DFT results

Pd2CaNaP2(010) slab [Pmc2_1]
functional: r2SCAN
surface energy: 0.92 J/m²

IrPtCl8(001) slab [C222], alternative slab cut
functional: r2SCAN+rVV10
surface energy: 0.40 J/m²

Pt10Li5Cs2(100) slab [Amm2]
functional: PBE
surface energy: 0.23 J/m²

LaBSe3(100) slab [Pna2_1]
functional: r2SCAN+rVV10
surface energy: 0.48 J/m²

PbHgZr2N(0001) slab [P-3m1]
functional: r2SCAN
surface energy: 0.09 J/m²

LaH2(0001) slab [P6_3mc], alternative slab cut
functional: r2SCAN+rVV10
remark: perhaps lowered by a distortion
surface energy: 0.72 J/m²

Cu2ThP2(10-13) slab [P-3m1]
functional: r2SCAN+rVV10
surface energy: 1.02 J/m²

NiAs-type NbS(10-11) slab [P6_3/mmc]
functional: PBE
surface energy: 1.05 J/m²

Pt5Hf(11-21) slab [P-62m]
functional: r2SCAN
surface energy: 1.92 J/m²

AlLiS2(11-20) slab [P3m1]
functional: r2SCAN+rVV10
surface energy: 0.42 J/m²

ScKSeS(01-12) slab [P3m1]
functional: r2SCAN+rVV10
surface energy: 0.55 J/m²

cubic perovskite Rh3ScB(100) slab
functional: r2SCAN+rVV10
surface energy: 2.52 J/m²

Ti10ScAs12(0001) slab [P3m1]
functional: r2SCAN
surface energy: 0.47 J/m²

Th3P4-type Zr3N4(100) slab
functional: r2SCAN+rVV10
surface energy: 2.42 J/m²

LuSi(001) slab [I4_1/amd]
functional: PBE
surface energy: 1.14 J/m²

OsRe(011) slab [Pmma]
functional: r2SCAN
surface energy: 3.40 J/m²

BeRaSe2(22-1) slab [C2/c]
functional: r2SCAN+rVV10
surface energy: 0.45 J/m²

PtSrGe3(112) slab [I4mm]
functional: r2SCAN+rVV10
surface energy: 1.02 J/m²

Sr3NPo(110) slab [Pm-3m]
functional: r2SCAN+rVV10
surface energy: 0.41 J/m²

AlInS3(100) slab [Pnma]
functional: r2SCAN+rVV10
surface energy: 0.11 J/m²

Pd2B(110) slab [Pnnm]
functional: r2SCAN+rVV10
surface energy: 1.78 J/m²

V2Hf(110) slab [I4_1/amd]
functional: r2SCAN
surface energy: 2.36 J/m²

AlCaGeH(01-11) slab [P3m1]
functional: r2SCAN+rVV10
remark: may be polar
surface energy: 1.23 J/m²

AlPtTiLi(331) slab [F-43m]
functional: r2SCAN+rVV10
remark: may be polar
surface energy: 2.20 J/m²

BaMgPt [P4/nmm], (001) surface
functional: r2SCAN
surface energy: 0.21 J/m²

AcIr [Pm-3m], (111) surface
functional: PBE
surface energy: 0.73 J/m²

RhLaSi2(021) slab [Cmcm]
functional: r2SCAN+rVV10
surface energy: 1.69 J/m²

LuPdPb [F-43m], (100) surface, another cut
functional: r2SCAN+rVV10
surface energy: 1.35 J/m²

L10 ZnPd(211) slab [P4/mmm]
functional: r2SCAN
surface energy: 1.57 J/m²

NiBaAs(110) slab [P2_1/c], non-spin-polarized
functional: r2SCAN
surface energy: 0.80 J/m²

Hf3CsSb2(001) slab [P4/mmm]
functional: r2SCAN+rVV10
surface energy: 0.41 J/m²

Al2K3As3(100) slab [F-43m]
functional: r2SCAN+rVV10
surface energy: 0.19 J/m²